Simulation summary

[LDA] bilayer of BiTeBr (Br-Bi-Te from the bottom) on BiTeBr (Te-Bi-Br from the bottom) in AbC BcA stacking, stacking written from the bottom layer up, anion sites capitalized (remark: not checked against measurements): absolute VBM position (referenced to the vacuum above) = -5.797 eV, conduction-band minimum (CBM) measured from the upper-surface vacuum level = -4.356 eV
[rev-vdW-DF2 with spin-orbit coupling] bilayer of CdI₂-type ZnBr₂ on ZrS₂ with parallel layers in AbC/AbC stacking, atomic planes listed from the bottom, A/B/C for anions, layers strained to share one in-plane unit cell (remark: not checked against measurements): E_VBM(Γ) − E_vac (top side) = -6.519 eV, contribution of layer 1 from the bottom to the valence band maximum = 99 %, contribution of layer 2 from the bottom to the valence band maximum = 1 %, M-valley conduction band edge E_c relative to the vacuum level on the upper side = -5.360 eV, wavefunction weight on layer 1 from the bottom at the conduction band edge E_c = 99 %, wavefunction weight on layer 2 from the bottom at the conduction band edge E_c = 1 %
[rev-vdW-DF2] PtSSe (S-Pt-Se upward) stacked on GaS in the AbbA CbA configuration, atomic planes listed from the bottom, A/B/C for anions, layers strained to share one in-plane unit cell (remark: not checked against measurements): absolute VBM position (referenced to the vacuum above) = -5.384 eV, conduction-band minimum (CBM) measured from the upper-surface vacuum level = -4.272 eV
[LDA] a bilayer of α-In2Se3-type Al2Te3 (fourfold side down) in AbBcA CbBaC stacking, sites lettered from the bottom, anions in capitals (remark: not checked against measurements; rough, as the gap is nearly or fully closed): absolute VBM position (referenced to the vacuum above) = -5.693 eV, conduction-band minimum (CBM) measured from the upper-surface vacuum level = -5.698 eV
[rev-vdW-DF2] bilayer of GaSe-type Ga2SSe (Se-Ga-Ga-S from the bottom) on ZrS2 in AbC BaaB stacking, atomic planes listed from the bottom, A/B/C for anions, layers strained to share one in-plane unit cell (remark: not checked against measurements): absolute VBM position (referenced to the vacuum above) = -6.271 eV, conduction-band minimum (CBM) measured from the upper-surface vacuum level = -5.721 eV
[r2SCAN] 1L Ga₂S₂Se (α-In₂Se₃ prototype, bottom→top S-Ga-Se-Ga-S), relaxed from a polar start, tetrahedral metal below and octahedral metal above (remark: not checked against measurements): absolute VBM position (referenced to the vacuum above) = -6.513 eV, conduction-band minimum (CBM) measured from the upper-surface vacuum level = -5.138 eV
[r2SCAN+rVV10] bilayer of PtSSe (S-Pt-Se from the bottom) in AbC AbC stacking, stacking written from the bottom layer up, anion sites capitalized (remark: not checked against measurements): VBM relative to the vacuum level above (at 0.23 of the way from Γ to K) = -5.092 eV, contribution of layer 1 from the bottom to the valence band maximum = 54 %, contribution of layer 2 from the bottom to the valence band maximum = 46 %, CBM energy at the K point referenced to the top-surface vacuum level = -4.224 eV, wavefunction weight on layer 1 from the bottom at the conduction band edge E_c = 13 %, wavefunction weight on layer 2 from the bottom at the conduction band edge E_c = 87 %
[optB86b-vdW] a bilayer of GaSe-type In2SeTe (Te-In-In-Se from the bottom) on GaSe-type In2SeTe (Se-In-In-Te from the bottom) in AbbA BccB stacking, sites lettered from the bottom, anions in capitals (remark: not checked against measurements): absolute VBM position (referenced to the vacuum above) = -5.666 eV, conduction-band minimum (CBM) measured from the upper-surface vacuum level = -4.851 eV
[r2SCAN+rVV10] bilayer of GaSe-type Ga2SSe (Se-Ga-Ga-S from the bottom) on GaSe in AbbA CaaC stacking, atomic planes listed from the bottom, A/B/C for anions, layers strained to share one in-plane unit cell (remark: not checked against measurements): VBM relative to the vacuum level above (at 0.17 of the way from Γ to K) = -6.006 eV, contribution of layer 1 from the bottom to the valence band maximum = 49 %, contribution of layer 2 from the bottom to the valence band maximum = 51 %, conduction band minimum at Γ relative to the top vacuum level = -3.879 eV, wavefunction weight on layer 1 from the bottom at the conduction band edge E_c = 21 %, wavefunction weight on layer 2 from the bottom at the conduction band edge E_c = 79 %
[rev-vdW-DF2 with spin-orbit coupling] PtSSe/SnS₂ heterobilayer (top/bottom) in AbC/AcB stacking, upper layer Se-Pt-S bottom to top, atomic planes listed from the bottom, A/B/C for anions, layers strained to share one in-plane unit cell (remark: not checked against measurements): VBM relative to the vacuum level above (at 0.41 of the way from Γ to K) = -6.427 eV, contribution of layer 1 from the bottom to the valence band maximum = 2 %, contribution of layer 2 from the bottom to the valence band maximum = 98 %, M-valley conduction band edge E_c relative to the vacuum level on the upper side = -6.027 eV, wavefunction weight on layer 1 from the bottom at the conduction band edge E_c = 94 %, wavefunction weight on layer 2 from the bottom at the conduction band edge E_c = 6 %
[HSE06 on r2SCAN+rVV10 geometries] bilayer of HfSSe (Se-Hf-S from the bottom) on HfSSe (S-Hf-Se from the bottom) in AbC BcA stacking, stacking written from the bottom layer up, anion sites capitalized (remark: not checked against measurements): E_VBM(Γ) − E_vac (top side) = -6.299 eV, contribution of layer 1 from the bottom to the valence band maximum = 50 %, contribution of layer 2 from the bottom to the valence band maximum = 50 %, M-valley conduction band edge E_c relative to the vacuum level on the upper side = -4.868 eV, wavefunction weight on layer 1 from the bottom at the conduction band edge E_c = 50 %, wavefunction weight on layer 2 from the bottom at the conduction band edge E_c = 50 %
[rev-vdW-DF2 with spin-orbit coupling] SnS₂(1L)/In₂Te₃(1L) stack (polar In₂Te₃, α-In₂Se₃ prototype), 2×2 top layer, 30° interlayer rotation, √3×√3 polar bottom layer strained to fit, its intrinsic dipole pointing away from SnS₂ above its sixfold side (remark: not checked against measurements; rough, as the gap is nearly or fully closed): valence band maximum relative to the vacuum above, at Γ in the supercell's folded zone = -5.518 eV, contribution of layer 1 from the bottom to the valence band maximum = 2 %, contribution of layer 2 from the bottom to the valence band maximum = 98 %, conduction band minimum at the supercell Γ point relative to the vacuum level above = -5.511 eV, wavefunction weight on layer 1 from the bottom at the conduction band edge E_c = 99 %, wavefunction weight on layer 2 from the bottom at the conduction band edge E_c = 1 %
[optB86b-vdW] van der Waals homobilayer of GeI₂ (twist angle θ = 0°, AbC BcA stacking), stacking written from the bottom layer up, anion sites capitalized (remark: not checked against measurements): absolute VBM position (referenced to the vacuum above) = -5.905 eV, conduction-band minimum (CBM) measured from the upper-surface vacuum level = -3.849 eV
[r2SCAN+rVV10] stack of two WSSe monolayers with opposing dipoles (S-W-Se/Se-W-S) in the AbA BcB arrangement, biaxial strain of +4%, stacking sequence read from the bottom up, capital letters denote anions (remark: not checked against measurements): E_VBM(Γ) − E_vac (top side) = -5.624 eV, contribution of layer 1 from the bottom to the valence band maximum = 42 %, contribution of layer 2 from the bottom to the valence band maximum = 58 %, CBM energy at the K point referenced to the top-surface vacuum level = -4.865 eV, wavefunction weight on layer 1 from the bottom at the conduction band edge E_c = 100 %, wavefunction weight on layer 2 from the bottom at the conduction band edge E_c = 0.00 %
[HSE06 on r2SCAN+rVV10 geometries] bilayer MoSi₂N₄ in the parallel AbBcBbA BcCaCcB configuration, biaxial strain of -2%, stacking sequence read from the bottom up, capital letters denote anions (remark: not checked against measurements): E_VBM(Γ) − E_vac (top side) = -6.044 eV, contribution of layer 1 from the bottom to the valence band maximum = 86 %, contribution of layer 2 from the bottom to the valence band maximum = 14 %, CBM energy at the K point referenced to the top-surface vacuum level = -3.216 eV, wavefunction weight on layer 1 from the bottom at the conduction band edge E_c = 0.00 %, wavefunction weight on layer 2 from the bottom at the conduction band edge E_c = 100 %
[rev-vdW-DF2] antiparallel bilayer of WGe2N4 in AbBcBbA BaAcAaB stacking, stacking written from the bottom layer up, anion sites capitalized (remark: not checked against measurements): absolute VBM position (referenced to the vacuum above) = -5.448 eV, conduction-band minimum (CBM) measured from the upper-surface vacuum level = -4.244 eV
[r2SCAN+rVV10] a bilayer of SnSSe (Se-Sn-S from the bottom) on GaSe in AbbA BcA stacking, sites lettered from the bottom, anions in capitals, strained to a common lattice (remark: not checked against measurements): VBM relative to the vacuum level above (at 0.21 of the way from Γ to K) = -6.320 eV, contribution of layer 1 from the bottom to the valence band maximum = 89 %, contribution of layer 2 from the bottom to the valence band maximum = 11 %, M-valley conduction band edge E_c relative to the vacuum level on the upper side = -5.391 eV, wavefunction weight on layer 1 from the bottom at the conduction band edge E_c = 3 %, wavefunction weight on layer 2 from the bottom at the conduction band edge E_c = 97 %
[LDA] 1L AlInTe₃ (α-In₂Se₃ prototype, bottom→top Te-Al-Te-In-Te), relaxed from a polar start, tetrahedral metal below and octahedral metal above (remark: not checked against measurements; another form is lower than the polar one): absolute VBM position (referenced to the vacuum above) = -5.481 eV, conduction-band minimum (CBM) measured from the upper-surface vacuum level = -4.955 eV
[rev-vdW-DF2 with spin-orbit coupling] a bilayer of SnSSe (S-Sn-Se from the bottom) on ZrS2 in AbC BcA stacking, sites lettered from the bottom, anions in capitals, strained to a common lattice (remark: not checked against measurements): E_VBM(Γ) − E_vac (top side) = -5.869 eV, contribution of layer 1 from the bottom to the valence band maximum = 0.00 %, contribution of layer 2 from the bottom to the valence band maximum = 100 %, M-valley conduction band edge E_c relative to the vacuum level on the upper side = -5.337 eV, wavefunction weight on layer 1 from the bottom at the conduction band edge E_c = 37 %, wavefunction weight on layer 2 from the bottom at the conduction band edge E_c = 63 %
[HSE06 on r2SCAN+rVV10 geometries] bilayer of MoSiGeN4 (N-Ge-N-Mo-N-Si-N from the bottom) on MoSi2N4 in AbBcBbA BcCaCcB stacking, atomic planes listed from the bottom, A/B/C for anions, layers strained to share one in-plane unit cell (remark: not checked against measurements): E_VBM(Γ) − E_vac (top side) = -5.053 eV, contribution of layer 1 from the bottom to the valence band maximum = 99 %, contribution of layer 2 from the bottom to the valence band maximum = 1 %, CBM energy at the K point referenced to the top-surface vacuum level = -3.625 eV, wavefunction weight on layer 1 from the bottom at the conduction band edge E_c = 0.00 %, wavefunction weight on layer 2 from the bottom at the conduction band edge E_c = 100 %
[HSE06 on r2SCAN+rVV10 geometries] bilayer of H-WSTe (S-W-Te from the bottom) on H-WSTe (Te-W-S from the bottom) in AbA BcB stacking, stacking written from the bottom layer up, anion sites capitalized (remark: not checked against measurements): E_VBM(Γ) − E_vac (top side) = -3.941 eV, contribution of layer 1 from the bottom to the valence band maximum = 47 %, contribution of layer 2 from the bottom to the valence band maximum = 53 %, CBM energy at the K point referenced to the top-surface vacuum level = -2.978 eV, wavefunction weight on layer 1 from the bottom at the conduction band edge E_c = 100 %, wavefunction weight on layer 2 from the bottom at the conduction band edge E_c = 0.00 %
[optB86b-vdW] PtSSe(Se-Pt-S)/PtSe₂ in AbC AbC stacking, PtSSe on top and its atoms listed from the bottom, atomic planes listed from the bottom, A/B/C for anions, layers strained to share one in-plane unit cell (remark: not checked against measurements): absolute VBM position (referenced to the vacuum above) = -5.888 eV, conduction-band minimum (CBM) measured from the upper-surface vacuum level = -5.350 eV
[r2SCAN+rVV10] monolayer AlSe (GaSe type) on monolayer HfSe₂, parallel-stacked, AbC AbbA, atomic planes listed from the bottom, A/B/C for anions, layers strained to share one in-plane unit cell (remark: not checked against measurements): E_VBM(Γ) − E_vac (top side) = -5.817 eV, contribution of layer 1 from the bottom to the valence band maximum = 100 %, contribution of layer 2 from the bottom to the valence band maximum = 0.00 %, M-valley conduction band edge E_c relative to the vacuum level on the upper side = -4.899 eV, wavefunction weight on layer 1 from the bottom at the conduction band edge E_c = 99 %, wavefunction weight on layer 2 from the bottom at the conduction band edge E_c = 1 %
[LDA] BP–WSSe bilayer in AbA Ca stacking, with BP on the Se face of WSSe (S-W-Se from the bottom), atomic planes listed from the bottom, A/B/C for anions, layers strained to share one in-plane unit cell (remark: not checked against measurements): absolute VBM position (referenced to the vacuum above) = -5.117 eV, conduction-band minimum (CBM) measured from the upper-surface vacuum level = -4.502 eV